* Pb2BrCl3 (P21/m): r2SCAN+rVV10 volume 26.5 Å³ per atom
* Ga3AsO6 (Pm): r2SCAN+D4 (remark: without LO-TO splitting) highest zone-center phonon 952 cm⁻¹